α-cristobalite SiO2(101) with 4.9 single Si-OH groups per nm², reaction O-H* + SiMe3Cl → O-SiMe2Cl* + CH4 (first ligand exchange), 1.63 nm² cell by rev-vdW-DF2//r2SCAN+rVV10 (remark: not checked against measurements) → adsorption energy before reaction (negative if bound) -0.49 eV, reaction energy at the most stable site found, from separated reactants to separated products -1.55 eV
a single Ni adatom on bare β-Mo2N(001), unreacted with the surface by r2SCAN+rVV10 (remark: this method missed its lab check; the slab's magnetism may be an artefact) → −E_ads, relative to the free atom (positive for stable adsorption) 4.05 eV
amorphous In-Ga-Zn oxide (In:Ga:Zn = 2:2:1), In atom (bonded to 6 O at 2.06 to 2.45 Å) (the lower in coupling of 2 such), defect-free, quenched sample 6 by LAK on r2SCAN geometries (remark: such values missed their lab check, which had only other elements; a learned potential made the glass) → C_Q(¹¹⁵In) -196 MHz
Al-doped ferroelectric orthorhombic HfO2 (Pca2_1, 12.5% of cation sites) with charge-compensating vacancies on 3.12% of the O sites and the dopants successively filling adjacent cation planes perpendicular to the a axis, stress-free, Hf28Al4O62 cell, lowest unconstrained path found for polarization reversal in 32 formula units by r2SCAN+rVV10 → transition-state volume per cation 33.26 Å^3, calculated band gap (at the transition state) 4.72 eV